First-principles data

With r²SCAN+rVV10, we obtain for the etch step *InBr + Br2(g) → *InBr-Br + Br (on 1 P), where Br is shared with In (Br2 splitting its Br-Br bond; once the site has reacted with 1 Br2) on clean InP(110) (surface area of 1.47 nm² per cell) a r(In–Br) for the newly formed bond, product of 2.68 angstrom.